DFT results

Q: What does r²SCAN+D3(BJ) give for trigonal Sn2GeSSe5 (space group P3m1) (strained +3.6% in shear between [11-20] and [1-100]) (remark: without LO-TO splitting)?
A: The highest-frequency Γ mode without LO–TO splitting is 330 cm⁻¹.

Task: estimate the r²SCAN+D3(BJ) result for monoclinic Hf2SnS4TeSe (space group Cm) (strained +2.25% in shear between [100] and [010]).
Answer: min. optical phonon freq. at Γ (imag. as negative) 45.51 cm⁻¹